Computed values

(100) La$_{2}$AgSn$_{2}$ surface (space group P4/mbm), 11.4 Å thick film by HSE06 → electron work function 2.7 eV